DFT results

a photodiode's simulation (drift-diffusion, with HSE06's gap and AMSET on r2SCAN's bands) predicts that Cu$_{2}$SiTe$_{3}$ (Cc, #9) has a photodiode bandwidth of 45.68 GHz, a bandwidth-efficiency product of 45.68 GHz and a saturation current density of 3777.0 A/cm². a photodiode's simulation (drift-diffusion from r2SCAN and HSE06, with an input set by hand) gives monoclinic ScOF (P21/c) (wavelength: 193, thickness: 2000, diameter: 50, bias: 3, gap: HSE06, bands: semilocal, shift: -0.4) (remark: with an input set by hand) a photodiode bandwidth of 1.08 GHz, a quantum efficiency at 193 nm of 100 %, a bandwidth-efficiency product of 1.08 GHz and a saturation current density of 109.0 A/cm². a photodiode's simulation (drift-diffusion, with HSE06's gap and AMSET on r2SCAN's bands) predicts that MgHgZn2S4 (I-42m) has a photodiode bandwidth of 6.37 GHz, a bandwidth-efficiency product of 6.37 GHz, a saturation current density of 347.5 A/cm² and a quantum efficiency at 355 nm of 100 %. a photodiode's simulation (drift-diffusion from r2SCAN and HSE06, with an input set by hand) predicts that Ca$_{3}$CdO$_{4}$ (calcium cadmium oxide) (Imm2, #44) (wavelength: 248, thickness: 2000, diameter: 50, bias: 3, gap: HSE06, bands: semilocal, electron mobility: 50) (remark: with an input set by hand) has a photodiode bandwidth of 3.08 GHz, a quantum efficiency at 248 nm of 100 %, a bandwidth-efficiency product of 3.08 GHz and a saturation current density of 169.5 A/cm². a photodiode's simulation (drift-diffusion from r2SCAN and HSE06, with an input set by hand) gives Ca$_{2}$CdSb$_{2}$ (calcium cadmium antimonide) (Pnma, #62) (wavelength: 430, thickness: 400, diameter: 20, bias: 0.8, gap: HSE06, bands: semilocal, shift: 0.38) (remark: with an input set by hand) a photodiode bandwidth of 15.01 GHz, a quantum efficiency at 430 nm of 100 %, a bandwidth-efficiency product of 15.01 GHz and a saturation current density of 2760.3 A/cm². a photodiode's simulation (drift-diffusion, with HSE06's gap and AMSET on r2SCAN's bands) predicts that wurtz-stannite GaCd$_{2}$AgS$_{4}$ has a photodiode bandwidth of 20.86 GHz, a bandwidth-efficiency product of 18.78 GHz, a saturation current density of 4820.0 A/cm² and a quantum efficiency at 470 nm of 90 %. a photodiode's simulation (drift-diffusion, with HSE06's gap and AMSET on r2SCAN's bands) gives CeTeO$_{5}$ (C2/c, #15) a photodiode bandwidth of 0.69 GHz, a bandwidth-efficiency product of 0.69 GHz, a saturation current density of 86.6 A/cm² and a quantum efficiency at 248 nm of 100 %. a photodiode's simulation (drift-diffusion, with HSE06's gap and carriers and r2SCAN+rVV10's spectrum) gives CsBi$_{5}$S$_{8}$ (cesium bismuth sulfide) (C2/m, #12) (wavelength: 450, thickness: 1500, diameter: 30, bias: 3, gap: HSE06, bands: hse06) a photodiode bandwidth of 2.42 GHz, a quantum efficiency at 450 nm of 100 %, a bandwidth-efficiency product of 2.42 GHz and a saturation current density of 567.1 A/cm². a photodiode's simulation (drift-diffusion, with HSE06's gap and AMSET on r2SCAN's bands) predicts that thortveitite (scandium disilicate) (remark: for evenly absorbed light, since the calculation absorbs none) has a photodiode bandwidth of 0.56 GHz and a saturation current density of 166.0 A/cm². a photodiode's simulation (drift-diffusion, with HSE06's gap and AMSET on r2SCAN's bands) predicts that CsSbSe$_{2}$ (P2$_{1}$/c, #14) (remark: for evenly absorbed light, since the calculation absorbs none) has a photodiode bandwidth of 0.20 GHz and a saturation current density of 61.3 A/cm². a photodiode's simulation (drift-diffusion, with HSE06's gap and carriers and r2SCAN's spectrum) gives In$_{2}$ZnGeN$_{4}$ (I-42m, #121) (remark: for evenly absorbed light, since the calculation absorbs none) a photodiode bandwidth of 7.97 GHz and a saturation current density of 1271.0 A/cm². a photodiode's simulation (drift-diffusion, with HSE06's gap and carriers and r2SCAN's spectrum) gives CuPN2 (I-42d) (remark: for evenly absorbed light, since the calculation absorbs none) a photodiode bandwidth of 4.25 GHz and a saturation current density of 824.1 A/cm². a photodiode's simulation (drift-diffusion from r2SCAN+rVV10 and HSE06, with an input set by hand) gives ZnAg$_{2}$SiTe$_{4}$ (I-4, #82) (wavelength: 630, thickness: 500, diameter: 5, bias: 0, gap: HSE06, bands: semilocal, electron mobility: 700, hole mobility: 80) (remark: with an input set by hand) a photodiode bandwidth of 45.42 GHz, a quantum efficiency at 630 nm of 92 %, a bandwidth-efficiency product of 41.73 GHz and a saturation current density of 9498.8 A/cm². a photodiode's simulation (drift-diffusion, with HSE06's gap and AMSET on r2SCAN's bands) predicts that Na$_{5}$BiO$_{5}$ (sodium bismuth oxide) (C2/m, #12) has a photodiode bandwidth of 3.16 GHz, a bandwidth-efficiency product of 3.16 GHz, a saturation current density of 217.0 A/cm² and a quantum efficiency at 193 nm of 100 %. a photodiode's simulation (drift-diffusion, with HSE06's gap and AMSET on r2SCAN's bands) gives β-AgVO3 (Cm) (remark: relaxed again to an a axis 11% shorter than its try's) a photodiode bandwidth of 0.15 GHz, a bandwidth-efficiency product of 0.15 GHz, a saturation current density of 14.0 A/cm² and a quantum efficiency at 248 nm of 100 %. a photodiode's simulation (drift-diffusion, with HSE06's gap and carriers and r2SCAN+rVV10's spectrum) predicts that GeSiS$_{3}$ (C2/m, #12) (remark: for evenly absorbed light, since the calculation absorbs none) has a photodiode bandwidth of 10.19 GHz and a saturation current density of 3716.8 A/cm². a photodiode's simulation (drift-diffusion, with HSE06's gap and AMSET on r2SCAN's bands) gives MgSiO$_{3}$ (magnesium metasilicate) (P-1, #2) a photodiode bandwidth of 0.09 GHz, a bandwidth-efficiency product of 0.04 GHz, a saturation current density of 25.1 A/cm² and a quantum efficiency at 193 nm of 41 %. a photodiode's simulation (drift-diffusion, with HSE06's gap and AMSET on r2SCAN's bands) gives Rb$_{2}$HfS$_{3}$ (rubidium hafnium sulfide) (Pnma, #62) a photodiode bandwidth of 1.35 GHz, a bandwidth-efficiency product of 1.35 GHz, a saturation current density of 108.7 A/cm² and a quantum efficiency at 266 nm of 100 %. a photodiode's simulation (drift-diffusion, with HSE06's gap and AMSET on r2SCAN's bands) gives wurtsalt ZrZnN$_{2}$ (remark: for evenly absorbed light, since the calculation absorbs none) a photodiode bandwidth of 12.67 GHz and a saturation current density of 10646.7 A/cm². a photodiode's simulation (drift-diffusion from r2SCAN+rVV10 and HSE06, with an input set by hand) gives K5Te3 (I4/m) (wavelength: 850, thickness: 1500, diameter: 30, bias: 3, gap: HSE06, bands: hse06, hole mobility: 1.5) (remark: with an input set by hand) a photodiode bandwidth of 0.15 GHz, a quantum efficiency at 850 nm of 39 %, a bandwidth-efficiency product of 0.06 GHz and a saturation current density of 19.4 A/cm². a photodiode's simulation (drift-diffusion, with HSE06's gap and AMSET on r2SCAN's bands) gives Bi$_{2}$GeO$_{5}$ (Cmc2$_{1}$, #36) a photodiode bandwidth of 1.20 GHz, a bandwidth-efficiency product of 1.20 GHz, a saturation current density of 211.5 A/cm² and a quantum efficiency at 193 nm of 100 %. a photodiode's simulation (drift-diffusion, with HSE06's gap and AMSET on r2SCAN's bands) predicts that AgAsS2 (R-3) (remark: for evenly absorbed light, since the calculation absorbs none) has a photodiode bandwidth of 0.58 GHz and a saturation current density of 126.9 A/cm². a photodiode's simulation (drift-diffusion, with HSE06's gap and AMSET on r2SCAN's bands) gives Zn$_{2}$GeS$_{4}$ (I-42m, #121) (remark: for evenly absorbed light, since the calculation absorbs none) a photodiode bandwidth of 9.05 GHz and a saturation current density of 3149.8 A/cm². a photodiode's simulation (drift-diffusion, with HSE06's gap and AMSET on r2SCAN's bands) gives Cd$_{4}$Te$_{3}$Se (Pmm2, #25) a photodiode bandwidth of 14.45 GHz, a bandwidth-efficiency product of 14.45 GHz, a saturation current density of 1042.6 A/cm² and a quantum efficiency at 670 nm of 100 %. a photodiode's simulation (drift-diffusion, with HSE06's gap and carriers and r2SCAN+rVV10's spectrum) gives Bi2Se2S (Pnma) a photodiode bandwidth of 2.33 GHz, a bandwidth-efficiency product of 2.32 GHz, a saturation current density of 1106.7 A/cm² and a quantum efficiency at 850 nm of 99 %. a photodiode's simulation (drift-diffusion, with HSE06's gap and AMSET on r2SCAN's bands) predicts that hexagonal yttrium indium oxide (P6$_{3}$cm, #185) has a photodiode bandwidth of 16.46 GHz, a bandwidth-efficiency product of 16.46 GHz, a saturation current density of 1954.8 A/cm² and a quantum efficiency at 213 nm of 100 %. a photodiode's simulation (drift-diffusion, with HSE06's gap and AMSET on r2SCAN's bands) predicts that BaYCuS$_{3}$ (barium yttrium copper sulfide) (Cmcm, #63) has a photodiode bandwidth of 1.61 GHz, a bandwidth-efficiency product of 1.61 GHz, a saturation current density of 131.8 A/cm² and a quantum efficiency at 248 nm of 100 %. a photodiode's simulation (drift-diffusion, with HSE06's gap and AMSET on r2SCAN's bands) predicts that Li8GeO6 (P63cm) has a photodiode bandwidth of 4.96 GHz, a bandwidth-efficiency product of 4.96 GHz, a saturation current density of 321.9 A/cm² and a quantum efficiency at 193 nm of 100 %. a photodiode's simulation (drift-diffusion, with HSE06's gap and AMSET on r2SCAN's bands) gives scheelite-type sodium pertechnetate a photodiode bandwidth of 0.43 GHz, a bandwidth-efficiency product of 0.43 GHz, a saturation current density of 37.3 A/cm² and a quantum efficiency at 193 nm of 100 %. a photodiode's simulation (drift-diffusion from r2SCAN and HSE06, with an input set by hand) gives wurtzite-derived zinc silicon nitride (wavelength: 248, thickness: 2000, diameter: 80, bias: 5, gap: HSE06, bands: semilocal, electron mobility: 10000) (remark: with an input set by hand; for evenly absorbed light, since the calculation absorbs none) a photodiode bandwidth of 4.56 GHz and a saturation current density of 708.3 A/cm². a photodiode's simulation (drift-diffusion, with HSE06's gap and AMSET on r2SCAN's bands) predicts that Y$_{3}$AlO$_{6}$ (yttrium aluminum oxide) (Cmc2$_{1}$, #36) (remark: for evenly absorbed light, since the calculation absorbs none) has a photodiode bandwidth of 3.49 GHz and a saturation current density of 1869.8 A/cm². a photodiode's simulation (drift-diffusion from r2SCAN and HSE06, with an input set by hand) gives BaSi4O9 (P321) (wavelength: 193, thickness: 2000, diameter: 50, bias: 3, gap: HSE06, bands: semilocal, hole mobility: 1.3) (remark: with an input set by hand; for evenly absorbed light, since the calculation absorbs none) a photodiode bandwidth of 0.18 GHz and a saturation current density of 43.7 A/cm².